DFT results

compound	symmetry	case	functional	remark	result
monoclinic Au3Ag3Sn2	Pm, #6	-	DFT (PBE)	-	mean distance from the Ag site to its 11 nearest neighbours 3.014 Å
ZrV2TaSi8	C222	-	r2SCAN meta-GGA	-	volume 14 Å³ per atom
orthorhombic LiLaGeP2	Pmmm, #47	-	DFT (PBE)	doubtful	density of states within about 0.2 eV of the Fermi level 0.295 states/eV per atom
cubic LiPb2ReO6	Fm-3m, #225	-	MACE-MPA-0 (machine-learned potential)	without LO-TO splitting	highest zone-center phonon frequency 795 cm⁻¹
rhombohedral Li2SbBiO6	R3, #146	-	r²SCAN+rVV10	-	volume 12 Å³ per atom
half-Heusler NbCoSb	F-43m, #216	-	DFT-LDA	without LO-TO splitting	highest zone-center phonon frequency 238 cm⁻¹
hexagonal Mo3AlC2	P63/mmc, #194	-	DFT-LDA	doubtful: it includes the strain energy of another functional's geometry	formation energy -0.1 eV per atom
In3AlN4	Pm	-0.75% biaxial strain in the (100) plane	PET-OMat-S (machine-learned potential)	-	energy relative to the unstrained cell 1.465 meV/atom; mean in-plane stress, positive in tension -2.139 GPa
monoclinic MoReS4	Cm, #8	uniaxial [010] strain of -2.4%	PBE+D3(BJ)	-	longest distance from S to its first shell of neighbours 2.453 Å; mean transverse strain 0.656 %
titanium(III) chloride	-	sheet	DFT (PBE)	-	work function 5.2 eV
Bi2Te	P4/nmm	at 0.5 GPa	r²SCAN+D3(BJ)	-	density of states within about 0.2 eV of the Fermi level 0.537 states/eV per atom
HfSnS4	P-3m1	at 2 GPa	GW (G0W0@LDA)	-	calculated band gap 1.6 eV